Simulation summary

crystal, space group, functional, reflectance at 450 nm [%], reflectance at 550 nm [%], reflectance at 633 nm [%], reflectance at 650 nm [%]
Y3IrPt2In3, "P-62m, no. 189", r2SCAN, 49, 43, 46, 45
YMgPt2, P4/mmm, r2SCAN, 51, 69, 77, 77
YMg3Al8, "P3m1, no. 156", r2SCAN, 75, 72, 75, 75
SrLa3Co, "Cmmm, no. 65", r2SCAN, 56, 57, 55, 55
MgZrAuZn, "F-43m, no. 216", r2SCAN, 43, 47, 51, 52
Nd3Tl5, "Cmcm, no. 63", r2SCAN, 55, 55, 56, 57
MnIrPtGa, I-4m2, r2SCAN, 60, 58, 55, 54
Ba4Bi2N, "I4/mmm, no. 139", r2SCAN+rVV10, 33, 34, 29, 28
MgTa2Pt9, P4/mmm, r2SCAN, 63, 57, 58, 57
Cu2FeAl, "P4/mmm, no. 123", r2SCAN, 65, 60, 68, 68
Ti2RhPtCu2Al2, "P-4m2, no. 115", r2SCAN, 40, 48, 56, 58
Ni3Al2Si, "Cmmm, no. 65", r2SCAN, 46, 47, 49, 51
La5Ru3Ge2, "I213, no. 199", r2SCAN, 51, 55, 56, 55
V6MoFe, "Cmmm, no. 65", r2SCAN, 55, 58, 62, 62
Ca2PdPt4Sn3, P-4m2, r2SCAN, 44, 54, 59, 60
CaNi4Si2, "P42/mnm, no. 136", r2SCAN, 52, 59, 61, 62